Computed values

crystal & space group & functional & phonon energy at 50% accumulation of the 77 K electrical resistivity [meV] \\
\hline
Ti2AlC & R-3m & DFT-r2SCAN & 21 \\
BaPtP & P213 & PBEsol + spin-orbit coupling & 11 \\
HoRhGe2 & Immm & DFT-r2SCAN & 10 \\
NaBa2O (sodium barium oxide) & #67 & DFT-r2SCAN & 8.5 \\
TbCo2Si2 (terbium cobalt silicide) & #139 & DFT-r2SCAN & 14 \\
ScTi2N3 (scandium titanium nitride) & #71 & DFT-r2SCAN & 23 \\
Tm-Mg-In compound TmMgIn & #189 & DFT-r2SCAN & 9.8 \\
Y3Ru4Si12 (yttrium ruthenium silicide) & #64 & DFT-PBEsol & 19 \\
Hf-Ru-Ir-In compound HfRuIrIn & #216 & DFT-r2SCAN & 15 \\
Cu-Al compound Cu2Al3 & #164 & DFT-r2SCAN & 16 \\
Ta-Ir-Ga compound TaIrGa & #189 & PBEsol + spin-orbit coupling & 14 \\
LaRhGe3 (lanthanum rhodium germanide) & #107 & DFT-r2SCAN & 13 \\
HfNiCuSi2 & I-4m2 & DFT-r2SCAN & 14 \\
SrAl4 & I4/mmm & DFT-r2SCAN & 12 \\
Ca2N & R-3m & DFT-r2SCAN & 21 \\
SrNiGe3 (strontium nickel germanide) & #107 & DFT-r2SCAN & 14 \\
Rh2Ge (rhodium germanide) & #62 & DFT-r2SCAN & 14 \\
Ba-Sn compound BaSn & #63 & PBEsol + spin-orbit coupling & 8.6 \\
Hf-V-Co compound Hf2V3Co & #166 & DFT-r2SCAN & 15 \\
Cu2AlS3 (copper aluminum sulfide) & #44 & DFT-r2SCAN & 11 \\
ScAu4 & I4/m & DFT-r2SCAN & 8.6 \\
Ba-Pt-Ga compound Ba4PtGa3 & #25 & DFT-r2SCAN & 5.7 \\
Ba-Ni-Sn compound BaNiSn3 & #107 & DFT-r2SCAN & 11 \\
Sc4HfN4 (scandium hafnium nitride) & #166 & PBEsol + spin-orbit coupling & 23 \\